Crystal, Theory, Remark, N-B distance in the transition state (breaking bond) [Å], Magnitude of the transition state's imaginary frequency (rigid slab) [cm-1], Net Bader charge on the adsorbate in the transition state [e], Zero-point correction to the forward barrier [eV]
the reaction NBN* → BN* + N* on Ru(10-15), rev-vdW-DF2, "the barrier may be too low, as DFT didn't follow the whole path", 2.32, 187, -1.35, -0.04